Computed values

rev-vdW-DF2 run on Ru_W with an adjacent Se vacancy in freestanding single-layer 2H-WSe₂ (remark: a lower bound, as the guest's own compounds aren't counted; not checked against measurements) finished: formation energy when neutral (W-rich, with Ru from hcp Ru) = 2.72 eV, formation energy when neutral (Se-rich, with Ru from hcp Ru) = 1.98 eV
r2SCAN+rVV10 run on N substitutional at the S site of freestanding single-layer 2H-MoS₂ (remark: a lower bound, as the guest's own compounds aren't counted; not checked against measurements) finished: formation energy when neutral (Mo-rich, with N from N2 gas) = 0.50 eV, formation energy when neutral (S-rich, with N from N2 gas) = 1.89 eV